Simulation summary

Formula & Space group & Method & Remark & Volume [Å³/atom] \\
\hline
Br1 Cl1 Cu1 O2 Sr2 & I4mm, #107 & GGA-PBEsol & - & 18 \\
Ag1 Bi1 Cu1 K4 Sb1 & Cm, #8 & r²SCAN & - & 34 \\
In2B2PAs3 & P-4m2 & GGA-PBEsol & - & 19 \\
Ge1 Mo1 Zr1 & Pnma, #62 & GGA-PBEsol & - & 17 \\
Ge1 O7 Sc2 Si1 & P2_1, #4 & rigid-ion Morse (force field) & - & 12 \\
Ni1 Pt1 S4 & P-1, #2 & r²SCAN+rVV10 & - & 17 \\
Hg2 S4 Si1 & I-42m, #121 & PET-OMat-S (machine-learned potential) & - & 26 \\
Ge3Se2S & Amm2 & rev-vdW-DF2 & - & 23 \\
Fe2 Na1 Sb2 & I4/mmm, #139 & GGA-PBEsol & - & 21 \\
Cu4 Mg5 Pd1 & P4/mmm, #123 & PET-OMat-S (machine-learned potential) & - & 16 \\
Ag1 Bi4 Pd8 Y3 & I4/mmm, #139 & GGA-PBEsol & - & 20 \\
Al7 Cu2 Rh2 & C2/m, #12 & PET-OMat-S (machine-learned potential) & - & 14 \\
Ge1 In2 S1 Te2 & Fmm2, #42 & GGA-PBEsol & - & 26 \\
Br6 Cs1 Mn1 Y1 & P312, #149 & r²SCAN & - & 40 \\
Ce2 Mg1 Ni2 & P4/mbm, #127 & r²SCAN & - & 20 \\
Ag1 Cu1 Ge1 S3 & P1, #1 & PET-OMAD-S (machine-learned potential) & - & 20 \\
Pt2Pd8Bi & C2/m & PET-OMAD-S (machine-learned potential) & - & 15 \\
Cd2 Cs1 O8 Ti2 Tl3 & P-4, #81 & HSE & - & 19 \\
CaMg2Cu2 & P-1 & r²SCAN & - & 21 \\
Cl4 Cu6 S1 Se3 & R3, #146 & MACE-MPA-0 (machine-learned potential) & - & 23 \\
Fe5 Ga1 Ir6 & C2/m, #12 & PET-OMat-S (machine-learned potential) & not the ground state & 13 \\
Nb3 Rh7 & C2/m, #12 & SevenNet-0 (machine-learned potential) & - & 15 \\
ordered Cd0.8Hg0.2S0.8Se0.2 & Imm2, #44 & PET-MAD-S 1.6 (machine-learned potential) & - & 26 \\
Ag6 Au1 In2 & C2/m, #12 & r²SCAN+SOC & - & 18 \\